CsBi2CuS4 (Cmc21) was studied in r²SCAN, where its E_form equals -0.65 eV per atom. CoGe53 (F-43m) was studied in r²SCAN, where its E_form equals 0.03 eV per atom. Within HSE06+D3, Cu2ZnSiSe4 (I-4) is found to have an E_form of -0.51 eV per atom. Within r²SCAN, La3Mo14O30 (P-1) is found to have an E_form of -2.36 eV per atom. Ti6AlSn (P-6m2) was studied in r2SCAN+rVV10, where its E_form equals -0.31 eV per atom. Within r²SCAN, Mg2ScSbO6 (R3) is found to have an E_form of -2.75 eV per atom. Within r²SCAN, LuZrCo4B4 (P4/mmm) is found to have an E_form of -0.57 eV per atom. CsGaO2 (I-42d) was studied in r²SCAN, where its E_form equals -1.97 eV per atom. Within r²SCAN, Sc6B (P-31m) is found to have an E_form of -0.05 eV per atom. Within r²SCAN, GdCoGe2 (Cmcm) is found to have an E_form of -0.52 eV per atom. Within r2SCAN+rVV10, cadmium carbodiimide (I-42d) is found to have an E_form of 0.03 eV per atom. Within r2SCAN+rVV10, Ag2CdSiTe4 (I-4) is found to have an E_form of -0.19 eV per atom. Within r²SCAN, AgZnInSe3 (Cm) is found to have an E_form of -0.62 eV per atom. Within r²SCAN, Be15CdSn16P32 (P-4) is found to have an E_form of -0.28 eV per atom. LuOs3B2 (P6/mmm) was studied in r²SCAN, where its E_form equals -0.37 eV per atom. Mg8HgCd3S12 (P1) was studied in r2SCANh, where its E_form equals -1.35 eV per atom.